compound  space group  method  remark  mixing energy relative to Sn2S3Se and Sn2S3Te in the Pm structure [meV/atom]
Sn4S6TeSe  #6  DFT (LDA)  doubtful: it includes the strain energy of another functional's geometry  2.478